Formula	Case	Method	Remark	Reaction energy with each species adsorbed separately [eV]
reaction HCOOH* → HCOO* + H* on Ru(10$\bar{1}$5) precovered with 1.2 DMPD per nm²	1.69 nm² cell, dmpd: 2,4-dimethylpentadienyl	rev-vdW-DF2	not checked against measurements	-1.26
elementary step COH* → OH* + C* on the Al/Cu-terminated (101) surface of θ-CuAl$_2$	-	rev-vdW-DF2	not checked against measurements; the surface itself rearranges	-1.52